Computed values

Q: What does r²SCAN ΔSCF on r²SCAN+rVV10 geometries give for a surface Al atom (bonded to 3 N, and to O of the adsorbate; level with the adsorbate-free surface's top heavy atom; Al-N 1.78 to 1.92 Å, Al-adsorbate O 1.82 Å) beside intact adsorbed W(CO)6 on clean AlN(10-10) surface (surface coverage 1.08 nm⁻²) (remark: its lab check passed, but had no case like this; its calibration, in a metal, may not carry over; at best metastable, as a reacted form is lower; a bond of the surface opens)?
A: The core-level Al 2p3/2 binding energy (from the vacuum level of the adsorbate-free surface, calibrated to one measured line) is 77.59 eV.

Q: What does r²SCAN ΔSCF on r²SCAN+rVV10 geometries give for a surface Al atom (bonded to 4 O; 3.0 Å below the adsorbate-free surface's top heavy atom) beside reacted Mo(NtBu)2(NMe2)2 (turned into C12H31MoN4 (with H from the slab, on O)) on amorphous Al2O3 with 7.2 OH per nm² (coverage 0.45 per nm²) (remark: its lab check passed, but had no case like this; one small patch, and a learned potential made the glass; the surface is metastable, as it has a lower form; its calibration, in a metal, may not carry over; other products may be lower)?
A: The core-level Al 2p3/2 binding energy (from the vacuum level of the adsorbate-free surface, calibrated to one measured line) is 79.34 eV.